Calculated properties

Formula  Symmetry  System  Method  Ionisation energy [eV]
tetragonal CsNaPo(100) surface  P4/nmm, tetragonal  5.4 Å thin film  HSEsol  3.42
trigonal RbNaPb<sub>2</sub>As<sub>2</sub>(11-20) surface  P3m1, trigonal  6.4 Å thin film  HSE06  3.69